| Formula | Space group | System | Theory | Remark | Surface energy σ [J/m^2] |
|---|---|---|---|---|---|
| Ni2Co(001) surface | Immm | 11.0 Å slab | HSE06 hybrid DFT | doubtful: it includes the strain energy of another functional's geometry | 1.97 |
| Pd3Co(100) surface | I4/mmm | 7.6 Å slab | r2SCAN meta-GGA | doubtful: it includes the strain energy of another functional's geometry | 1.59 |
| Al3Cu4(11-20) surface | R3m | 6.8 Å slab | EAM (force field) | - | 1.32 |
| Cu3Pt(100) surface | I4/mmm | 7.4 Å slab | MACE-MPA-0 (machine-learned potential) | - | 1.50 |
| Ni6Y2B(111) surface | Fm-3m | 4.5 Å slab | WC | doubtful: it includes the strain energy of another functional's geometry | 1.48 |
| GaFe3Ta2(10-10) surface | P6_3/mmc | 4.2 Å slab | DFT (PBEsol) | - | 3.34 |
| Sn2Au(001) surface | C2/c | 6.4 Å slab | r2SCAN+SOC | doubtful: it includes the strain energy of another functional's geometry | 0.56 |
| Mg2HgSe3 | Cc | (010) surface, 12.7 Å film | HSE06 hybrid DFT | - | 0.32 |
| Pt2HfSi2(100) surface | I4/mmm | 3.9 Å slab | vdW-DF-C09 | doubtful: it includes the strain energy of another functional's geometry | 1.90 |
| TlSrO2Br(010) surface | P2_1/m | 6.5 Å slab | r2SCAN meta-GGA | - | 0.42 |
| Ni4Ir(101) surface | I4/m | 9.0 Å slab | HSE06 hybrid DFT | doubtful: it includes the strain energy of another functional's geometry | 1.66 |
| Mg3Hf2TiN6 | C2/m | (100) surface, 19.8 Å film | HSE06 hybrid DFT | - | 1.15 |
| Ni5Mn(10-10) surface | P-62m | 11.1 Å slab | DFT (PBEsol) | - | 2.79 |
| Cu5Pt6Sb(001) surface | Immm | 5.9 Å slab | HSE06 hybrid DFT | doubtful: it includes the strain energy of another functional's geometry | 1.92 |
| NiAlGe | F-43m | (110) surface, 5.9 Å film | HSEsol | doubtful: it includes the strain energy of another functional's geometry | 1.68 |
| InIr4Se8(001) surface | F-43m | 10.6 Å slab | PET-MAD-S 1.6 (machine-learned potential) | - | 0.44 |
| Al5Ti(010) surface | C2/m | 8.5 Å slab | HSE06 hybrid DFT | doubtful: it includes the strain energy of another functional's geometry | 0.86 |
| Zn2AuTi(110) surface | F-43m | 6.6 Å slab | rev-vdW-DF2 | doubtful: it includes the strain energy of another functional's geometry | 1.46 |
| YScAgCu | P4mm | (110) surface, 9.5 Å film | r2SCAN meta-GGA | - | 1.15 |
| Ga2FeY8(100) surface | C2/m | 8.5 Å slab | MS0 | doubtful: it includes the strain energy of another functional's geometry | 1.15 |
| AlNiNO(101) surface | P4/nmm | 15.6 Å slab | PET-OMAD-S (machine-learned potential) | - | 0.76 |
| CoY2MgO6(11-20) surface | R-3 | 8.1 Å slab | HSE06 hybrid DFT | doubtful: it includes the strain energy of another functional's geometry | 1.11 |
| Ni4CoFe5(110) surface | P4/m | 7.9 Å slab | SevenNet-l3i5 (machine-learned potential) | - | 2.47 |
| ordered Ba0.5Sr0.5F(11-20) surface | R-3m | 11.0 Å slab | HISS+SOC | doubtful: it includes the strain energy of another functional's geometry | 0.36 |